First-principles data

| Formula | Space group | System | Functional | Result |
|---|---|---|---|---|
| Ag3Li2Lu | P-3m1, #164 | - | r²SCAN | ρ 7.765 g/cm^3; mean nearest-neighbor separation 2.726 Å; lattice constant a 4.540 Å; c-axis length 6.139 Å; mean bond length at the Ag site for 12-fold coordination 3.001 Å; mean bond length at the Li site for 12-fold coordination 2.980 Å |
| NiIrO4 (001) surface | P2/c, #13 | 7.5 Å thin film | r²SCAN | calculated energy gap 0.00 eV |
| Rh5W3 | Amm2, #38 | neutral vacancy on the W sublattice (site 3 of 3), 32-atom supercell | mBEEF | near-Fermi-level density of states (DOS, window half-width ≈ 0.4 eV) 0.756 states/eV per atom |
| AgIrSc2 | Fm-3m, #225 | - | HSE12s+SOC | near-Fermi-level density of states (DOS, window half-width ≈ 0.2 eV) 0.409 states/eV per atom; mean magnitude of the group velocity on the Fermi surface 5.291 10⁵ m/s |
| Al3InAsSb3 (010) surface | Cm, #8 | 6.5 Å thin film | HSEsol | calculated Eg^dir 0.748 eV |
| Pt2Te3 | R-3m | Sn substituting for Pt (next to 6 Te), 1 in 16 | PET-OMat-S (machine-learned potential) | energy of substitution 1.05 eV |
| MgZnAl4O8 | Amm2 | - | GGA-PBEsol | formation energy per atom -2.79 eV/atom |
| Al4GaP2Sb3 (010) surface | Cm, #8 | 6.2 Å thin film | HSE06 | electron affinity χ 4.81 eV |